Calculated properties

crystal  case  functional  remark  result
gas-phase ligand exchange Ir(cod)Cp + AlH3 → IrH(cod) + AlH2Cp  cod: 1,5-cyclooctadiene  transition-state theory with Eckart tunneling on r²SCAN-D4//ωB97X-D3(BJ)  not checked against measurements; in ωB97M-V at 300 °C it's limited by the products' separation, so only an upper bound; one step's saddle wasn't found in DFT  log10 k$_{HPL}$ at 100 °C (k in cm³/molecule/s) -25.0; log10 k$_{HPL}$ at 200 °C (k in cm³/molecule/s) -21.1; log10 k$_{HPL}$ at 300 °C (k in cm³/molecule/s) -18.6; log10 k$_{HPL}$ at 400 °C (k in cm³/molecule/s) -16.8
protonolysis reaction GeCl$_4$(g) + CH$_3$SH(g) → GeCl$_3$SCH$_3$(g) + HCl(g)  -  transition-state theory with Eckart tunneling on r²SCAN-D4//ωB97X-D3(BJ)  the same calculation in ωB97M-V missed its lab check on rates  log10 k$_{HPL}$ at 100 °C (k in cm³/molecule/s) -24.8; log10 k$_{HPL}$ at 200 °C (k in cm³/molecule/s) -22.5; log10 k$_{HPL}$ at 300 °C (k in cm³/molecule/s) -21.0; log10 k$_{HPL}$ at 400 °C (k in cm³/molecule/s) -19.9
protonolysis reaction SiHCl$_2$OH(g) + H$_2$O(g) → SiCl$_2$(OH)$_2$(g) + H$_2$(g)  -  transition-state theory with Eckart tunneling on ωB97M-V//ωB97X-D3(BJ)  this method missed its lab check on rates  log10 k$_{HPL}$ at 100 °C (k in cm³/molecule/s) -31.9; log10 k$_{HPL}$ at 200 °C (k in cm³/molecule/s) -28.2; log10 k$_{HPL}$ at 300 °C (k in cm³/molecule/s) -25.7; log10 k$_{HPL}$ at 400 °C (k in cm³/molecule/s) -23.9
gas-phase abstraction by O from the copper amidinate Cu(iPr-amd), yielding Cu(CH$_3$CH(CH$_3$)NC(CH$_3$)NC(CH$_3$)CH$_3$) and OH  iPr-amd: N,N'-diisopropylacetamidinate  transition-state theory with Eckart tunneling on r²SCAN-D4//ωB97X-D3(BJ)  not checked against measurements; in ωB97M-V at 300 °C it's limited by collisions, so only an upper bound; overstated, as the saddle lies below the reactants; the pair may be trapped as a complex  log10 k$_{HPL}$ at 100 °C (k in cm³/molecule/s) -9.2; log10 k$_{HPL}$ at 200 °C (k in cm³/molecule/s) -9.2; log10 k$_{HPL}$ at 300 °C (k in cm³/molecule/s) -9.1; log10 k$_{HPL}$ at 400 °C (k in cm³/molecule/s) -9.1
protonolysis reaction WOCl$_4$(g) + PH$_3$(g) → WO(PH$_2$)Cl$_3$(g) + HCl(g)  -  transition-state theory with Eckart tunneling on PW6B95-D3(BJ)//ωB97X-D3(BJ)  the same calculation in ωB97M-V missed its lab check on rates  log10 k$_{HPL}$ at 100 °C (k in cm³/molecule/s) -23.3; log10 k$_{HPL}$ at 200 °C (k in cm³/molecule/s) -21.3; log10 k$_{HPL}$ at 300 °C (k in cm³/molecule/s) -19.9; log10 k$_{HPL}$ at 400 °C (k in cm³/molecule/s) -18.8
the gas-phase protolysis RuCl4 + HCOOH → Ru(HCOO)Cl3 + HCl  -  transition-state theory with Eckart tunneling on CCSD(T)//ωB97X-D3(BJ)  the same calculation in ωB97M-V missed its lab check on rates; a ground state's spin is unsure; needs a change of spin, so may be far slower; another path, which needs no crossing of spins, may set the rate; its basis overbinds saddles with such heavy atoms, so the barrier is probably too low  log10 k$_{HPL}$ (triplet pathway, T = 100 °C, k in cm³/molecule/s) -16.7; log10 k$_{HPL}$ (triplet pathway, T = 200 °C, k in cm³/molecule/s) -16.1; log10 k$_{HPL}$ (triplet pathway, T = 300 °C, k in cm³/molecule/s) -15.6; log10 k$_{HPL}$ (triplet pathway, T = 400 °C, k in cm³/molecule/s) -15.2
metathesis reaction MoO$_2$Br$_2$ + SiCl(CH$_3$)$_3$ → MoO$_2$BrCl + SiBr(CH$_3$)$_3$ in the gas phase  -  transition-state theory with Eckart tunneling on PW6B95-D3(BJ)//ωB97X-D3(BJ)  not checked against measurements  log10 k$_{HPL}$ at 100 °C (k in cm³/molecule/s) -29.8; log10 k$_{HPL}$ at 200 °C (k in cm³/molecule/s) -26.8; log10 k$_{HPL}$ at 300 °C (k in cm³/molecule/s) -24.8; log10 k$_{HPL}$ at 400 °C (k in cm³/molecule/s) -23.4
metathesis reaction InH$_2$(CH$_3$) + SiH$_4$ → InH$_3$ + SiH$_3$CH$_3$ in the gas phase  -  transition-state theory with Eckart tunneling on CCSD(T)//ωB97X-D3(BJ)  not checked against measurements; its basis overbinds saddles with such heavy atoms, so the barrier is probably too low  log10 k$_{HPL}$ at 100 °C (k in cm³/molecule/s) -31.3; log10 k$_{HPL}$ at 200 °C (k in cm³/molecule/s) -27.5; log10 k$_{HPL}$ at 300 °C (k in cm³/molecule/s) -25.0; log10 k$_{HPL}$ at 400 °C (k in cm³/molecule/s) -23.2
gas-phase ligand exchange SnCl$_2$ + CH$_3$C(O)OH → Sn(CH$_3$C(O)O)Cl + HCl  -  transition-state theory with Eckart tunneling on CCSD(T)//ωB97X-D3(BJ)  the same calculation in ωB97M-V missed its lab check on rates; its basis overbinds saddles with such heavy atoms, so the barrier is probably too low  log10 k$_{HPL}$ at 100 °C (k in cm³/molecule/s) -14.4; log10 k$_{HPL}$ at 200 °C (k in cm³/molecule/s) -14.4; log10 k$_{HPL}$ at 300 °C (k in cm³/molecule/s) -14.4; log10 k$_{HPL}$ at 400 °C (k in cm³/molecule/s) -14.4
gas-phase protolysis Pt(CH3)Cp(OH)2 + H2O → PtCp(OH)3 + CH4  -  transition-state theory with Eckart tunneling on PW6B95-D3(BJ)//ωB97X-D3(BJ)  the same calculation in ωB97M-V missed its lab check on rates  log10 k$_{HPL}$ at 100 °C (k in cm³/molecule/s) -41.6; log10 k$_{HPL}$ at 200 °C (k in cm³/molecule/s) -35.9; log10 k$_{HPL}$ at 300 °C (k in cm³/molecule/s) -32.1; log10 k$_{HPL}$ at 400 °C (k in cm³/molecule/s) -29.3
the gas-phase silylation Nb(N(CH3)2)5 + Si2H6 → Nb(N(CH3)2)4(SiH3) + SiH3N(CH3)2  -  transition-state theory with Eckart tunneling on PW6B95-D3(BJ)//ωB97X-D3(BJ)  not checked against measurements  log10 k$_{HPL}$ at 100 °C (k in cm³/molecule/s) -29.4; log10 k$_{HPL}$ at 200 °C (k in cm³/molecule/s) -26.8; log10 k$_{HPL}$ at 300 °C (k in cm³/molecule/s) -25.0; log10 k$_{HPL}$ at 400 °C (k in cm³/molecule/s) -23.8
the gas-phase abstraction Cu(P(CH3)3)Cp + NH2 → Cu(P(CH2)(CH3)2)Cp + NH3  -  transition-state theory with Eckart tunneling on PW6B95-D3(BJ)//ωB97X-D3(BJ)  not checked against measurements; overstated, as the saddle lies below the reactants  log10 k$_{HPL}$ at 100 °C (k in cm³/molecule/s) -12.4; log10 k$_{HPL}$ at 200 °C (k in cm³/molecule/s) -12.7; log10 k$_{HPL}$ at 300 °C (k in cm³/molecule/s) -12.8; log10 k$_{HPL}$ at 400 °C (k in cm³/molecule/s) -12.9
the gas-phase protolysis Ti(NH2)Br3 + NH3 → Ti(NH2)2Br2 + HBr  -  transition-state theory with Eckart tunneling on PBE0-D3(BJ)//ωB97X-D3(BJ)  the same calculation in ωB97M-V missed its lab check on rates  log10 k$_{HPL}$ at 100 °C (k in cm³/molecule/s) -20.7; log10 k$_{HPL}$ at 200 °C (k in cm³/molecule/s) -19.3; log10 k$_{HPL}$ at 300 °C (k in cm³/molecule/s) -18.3; log10 k$_{HPL}$ at 400 °C (k in cm³/molecule/s) -17.6
the gas-phase protolysis Ta(CH3)3Cl2 + CH3SH → Ta(CH3S)(CH3)2Cl2 + CH4  -  transition-state theory with Eckart tunneling on CCSD(T)//ωB97X-D3(BJ)  the same calculation in ωB97M-V missed its lab check on rates; its basis overbinds saddles with such heavy atoms, so the barrier is probably too low  log10 k$_{HPL}$ at 100 °C (k in cm³/molecule/s) -23.2; log10 k$_{HPL}$ at 200 °C (k in cm³/molecule/s) -21.6; log10 k$_{HPL}$ at 300 °C (k in cm³/molecule/s) -20.4; log10 k$_{HPL}$ at 400 °C (k in cm³/molecule/s) -19.6
protolytic ligand substitution of RhCl₃(g) with (CH₃)₃CNH₂(g) that produces Rh((CH₃)₃CNH)Cl₂(g) and releases HCl(g)  -  transition-state theory with Eckart tunneling on ωB97M-V//ωB97X-D3(BJ)  this method missed its lab check on rates; a ground state's spin is unsure; needs a change of spin, so may be far slower; overstated, as the saddle lies below the reactants; the pair may be trapped as a complex  log10 of the singlet-channel high-pressure limiting rate coefficient in cm³ molecule⁻¹ s⁻¹ at 100 °C -11.5; log10 of the singlet-channel high-pressure limiting rate coefficient in cm³ molecule⁻¹ s⁻¹ at 200 °C -12.3; log10 of the singlet-channel high-pressure limiting rate coefficient in cm³ molecule⁻¹ s⁻¹ at 300 °C -12.8; log10 of the singlet-channel high-pressure limiting rate coefficient in cm³ molecule⁻¹ s⁻¹ at 400 °C -13.1
protonolysis reaction MoCl$_3$I$_2$(g) + HI(g) → MoCl$_2$I$_3$(g) + HCl(g)  -  transition-state theory with Eckart tunneling on r²SCAN-D4//ωB97X-D3(BJ)  the same calculation in ωB97M-V missed its lab check on rates  log10 k$_{HPL}$ at 100 °C (k in cm³/molecule/s) -15.9; log10 k$_{HPL}$ at 200 °C (k in cm³/molecule/s) -15.5; log10 k$_{HPL}$ at 300 °C (k in cm³/molecule/s) -15.2; log10 k$_{HPL}$ at 400 °C (k in cm³/molecule/s) -14.9
metathesis reaction Nb(CH$_3$)$_3$Cl$_2$ + BH$_3$ → NbH(CH$_3$)$_2$Cl$_2$ + BH$_2$CH$_3$ in the gas phase  -  transition-state theory with Eckart tunneling on CCSD(T)//ωB97X-D3(BJ)  not checked against measurements; part of the path wasn't followed, so the barrier may be higher; its basis overbinds saddles with such heavy atoms, so the barrier is probably too low  log10 k$_{HPL}$ at 100 °C (k in cm³/molecule/s) -16.6; log10 k$_{HPL}$ at 200 °C (k in cm³/molecule/s) -15.8; log10 k$_{HPL}$ at 300 °C (k in cm³/molecule/s) -15.2; log10 k$_{HPL}$ at 400 °C (k in cm³/molecule/s) -14.7
gas-phase oxidative addition Ir(acac)(cod) + N2H4 → Ir(acac)(NH2)2(cod)  acac: acetylacetonate, cod: 1,5-cyclooctadiene  transition-state theory with Eckart tunneling on r²SCAN-D4//ωB97X-D3(BJ)  the same calculation in ωB97M-V missed its lab check on rates; spin-contaminated; may be far slower at low pressure  log10 k$_{HPL}$ at 100 °C (k in cm³/molecule/s) -34.0; log10 k$_{HPL}$ at 200 °C (k in cm³/molecule/s) -30.0; log10 k$_{HPL}$ at 300 °C (k in cm³/molecule/s) -27.3; log10 k$_{HPL}$ at 400 °C (k in cm³/molecule/s) -25.3
gas-phase protolysis NbH3Cp2 + HI → NbH3CpI + CpH  -  transition-state theory with Eckart tunneling on ωB97M-V//ωB97X-D3(BJ)  this method missed its lab check on rates; one step's saddle wasn't found in DFT  log10 k$_{HPL}$ at 100 °C (k in cm³/molecule/s) -33.5; log10 k$_{HPL}$ at 200 °C (k in cm³/molecule/s) -29.2; log10 k$_{HPL}$ at 300 °C (k in cm³/molecule/s) -26.3; log10 k$_{HPL}$ at 400 °C (k in cm³/molecule/s) -24.3
the gas-phase ligand exchange Nb((CH3)3CN)(N(CH3)2)3 + BCl3 → Nb((CH3)3CN)(N(CH3)2)2Cl + BCl2N(CH3)2  -  transition-state theory with Eckart tunneling on ωB97M-V//ωB97X-D3(BJ)  not checked against measurements; in ωB97M-V at 300 °C it's limited by collisions, so only an upper bound; overstated, as the saddle lies below the reactants  log10 k$_{HPL}$ at 100 °C (k in cm³/molecule/s) -9.6; log10 k$_{HPL}$ at 200 °C (k in cm³/molecule/s) -9.6; log10 k$_{HPL}$ at 300 °C (k in cm³/molecule/s) -9.5; log10 k$_{HPL}$ at 400 °C (k in cm³/molecule/s) -9.5
gas-phase protolysis ScCp2Cl + HCl → ScCpCl2 + CpH  -  transition-state theory with Eckart tunneling on PBE0-D3(BJ)//ωB97X-D3(BJ)  the same calculation in ωB97M-V missed its lab check on rates  log10 k$_{HPL}$ at 100 °C (k in cm³/molecule/s) -13.8; log10 k$_{HPL}$ at 200 °C (k in cm³/molecule/s) -13.8; log10 k$_{HPL}$ at 300 °C (k in cm³/molecule/s) -13.7; log10 k$_{HPL}$ at 400 °C (k in cm³/molecule/s) -13.7
gas-phase reaction between Si(OCH$_3$)$_4$ and OH yielding Si(OCH$_2$)(OCH$_3$)$_3$ and H$_2$O by abstraction  -  transition-state theory with Eckart tunneling on PW6B95-D3(BJ)//ωB97X-D3(BJ)  overstated, as the saddle lies below the reactants  log10 k$_{HPL}$ at 100 °C (k in cm³/molecule/s) -10.1; log10 k$_{HPL}$ at 200 °C (k in cm³/molecule/s) -10.6; log10 k$_{HPL}$ at 300 °C (k in cm³/molecule/s) -10.9; log10 k$_{HPL}$ at 400 °C (k in cm³/molecule/s) -11.1
the gas-phase protolysis MoBr4 + H2O2 → Mo(OOH)Br3 + HBr  -  transition-state theory with Eckart tunneling on ωB97M-V//ωB97X-D3(BJ)  this method missed its lab check on rates  log10 k$_{HPL}$ at 100 °C (k in cm³/molecule/s) -15.9; log10 k$_{HPL}$ at 200 °C (k in cm³/molecule/s) -15.5; log10 k$_{HPL}$ at 300 °C (k in cm³/molecule/s) -15.2; log10 k$_{HPL}$ at 400 °C (k in cm³/molecule/s) -14.9
the gas-phase silylation Ti(CH3)Cl3 + SiHCl3 → Ti(SiCl3)(CH3)Cl2 + HCl  -  transition-state theory with Eckart tunneling on PW6B95-D3(BJ)//ωB97X-D3(BJ)  not checked against measurements  log10 k$_{HPL}$ at 100 °C (k in cm³/molecule/s) -41.2; log10 k$_{HPL}$ at 200 °C (k in cm³/molecule/s) -35.7; log10 k$_{HPL}$ at 300 °C (k in cm³/molecule/s) -32.1; log10 k$_{HPL}$ at 400 °C (k in cm³/molecule/s) -29.5
metathesis reaction SiH$_3$N(CH$_3$)$_2$ + SiCl(CH$_3$)$_3$ → SiH$_2$ClN(CH$_3$)$_2$ + SiH(CH$_3$)$_3$ in the gas phase  -  transition-state theory with Eckart tunneling on r²SCAN-D4//ωB97X-D3(BJ)  not checked against measurements  log10 k$_{HPL}$ at 100 °C (k in cm³/molecule/s) -36.7; log10 k$_{HPL}$ at 200 °C (k in cm³/molecule/s) -32.2; log10 k$_{HPL}$ at 300 °C (k in cm³/molecule/s) -29.2; log10 k$_{HPL}$ at 400 °C (k in cm³/molecule/s) -27.1
the gas-phase protolysis SnCl4 + CH3CH(CH3)OH → Sn(CH3CH(CH3)O)Cl3 + HCl  -  transition-state theory with Eckart tunneling on PW6B95-D3(BJ)//ωB97X-D3(BJ)  the same calculation in ωB97M-V missed its lab check on rates  log10 k$_{HPL}$ at 100 °C (k in cm³/molecule/s) -21.2; log10 k$_{HPL}$ at 200 °C (k in cm³/molecule/s) -19.9; log10 k$_{HPL}$ at 300 °C (k in cm³/molecule/s) -19.0; log10 k$_{HPL}$ at 400 °C (k in cm³/molecule/s) -18.4
SiH$_3$N(CH$_3$)$_2$ + Si$_2$Cl$_6$ → SiH$_3$SiCl$_3$ + SiCl$_3$N(CH$_3$)$_2$ (silylation, gas phase)  -  transition-state theory with Eckart tunneling on PBE0-D3(BJ)//ωB97X-D3(BJ)  not checked against measurements  log10 k$_{HPL}$ at 100 °C (k in cm³/molecule/s) -32.6; log10 k$_{HPL}$ at 200 °C (k in cm³/molecule/s) -29.2; log10 k$_{HPL}$ at 300 °C (k in cm³/molecule/s) -26.9; log10 k$_{HPL}$ at 400 °C (k in cm³/molecule/s) -25.3
gas-phase ligand exchange CpNi(allyl) + SiCl$_4$ → CpNiCl + SiCl$_3$CH$_2$CHCH$_2$  -  transition-state theory with Eckart tunneling on PBE0-D3(BJ)//ωB97X-D3(BJ)  not checked against measurements; needs a change of spin, so may be far slower; another path, which needs no crossing of spins, may set the rate  log10 k$_{HPL}$ (triplet pathway, T = 100 °C, k in cm³/molecule/s) -28.8; log10 k$_{HPL}$ (triplet pathway, T = 200 °C, k in cm³/molecule/s) -25.7; log10 k$_{HPL}$ (triplet pathway, T = 300 °C, k in cm³/molecule/s) -23.7; log10 k$_{HPL}$ (triplet pathway, T = 400 °C, k in cm³/molecule/s) -22.3
protonolysis reaction VOCl$_3$(g) + HI(g) → VOCl$_2$I(g) + HCl(g)  -  transition-state theory with Eckart tunneling on r²SCAN-D4//ωB97X-D3(BJ)  the same calculation in ωB97M-V missed its lab check on rates  log10 k$_{HPL}$ at 100 °C (k in cm³/molecule/s) -20.9; log10 k$_{HPL}$ at 200 °C (k in cm³/molecule/s) -19.2; log10 k$_{HPL}$ at 300 °C (k in cm³/molecule/s) -18.1; log10 k$_{HPL}$ at 400 °C (k in cm³/molecule/s) -17.2
the gas-phase protolysis MoCl5 + HBr → MoBrCl4 + HCl  -  transition-state theory with Eckart tunneling on PW6B95-D3(BJ)//ωB97X-D3(BJ)  the same calculation in ωB97M-V missed its lab check on rates  log10 k$_{HPL}$ at 100 °C (k in cm³/molecule/s) -15.9; log10 k$_{HPL}$ at 200 °C (k in cm³/molecule/s) -15.4; log10 k$_{HPL}$ at 300 °C (k in cm³/molecule/s) -15.1; log10 k$_{HPL}$ at 400 °C (k in cm³/molecule/s) -14.8
gas-phase reaction Hf(CH3)2Cp2 + cyclo[OSiH2OSiH2OSiH2OSiH2] → Hf(OSiH2OSiH2OSiH2OSiH2(cyclo[CHCHCHCHCH]))(CH3)2Cp  second reactant: a molecular model of a siloxane ring of four Si; surface modeled: silica  transition-state theory with Eckart tunneling on PBE0-D3(BJ)//ωB97X-D3(BJ)  not checked against measurements; another of the model's groups binds in the highest saddle, which may lie too low  log10 k$_{HPL}$ at 100 °C (k in cm³/molecule/s) -38.0; log10 k$_{HPL}$ at 200 °C (k in cm³/molecule/s) -33.6; log10 k$_{HPL}$ at 300 °C (k in cm³/molecule/s) -30.6; log10 k$_{HPL}$ at 400 °C (k in cm³/molecule/s) -28.5
metathesis reaction GaF$_3$ + SiCl$_4$ → GaClF$_2$ + SiCl$_3$F in the gas phase  -  transition-state theory with Eckart tunneling on r²SCAN-D4//ωB97X-D3(BJ)  not checked against measurements; overstated, as the saddle lies below the reactants  log10 k$_{HPL}$ at 100 °C (k in cm³/molecule/s) -12.3; log10 k$_{HPL}$ at 200 °C (k in cm³/molecule/s) -12.7; log10 k$_{HPL}$ at 300 °C (k in cm³/molecule/s) -13.0; log10 k$_{HPL}$ at 400 °C (k in cm³/molecule/s) -13.1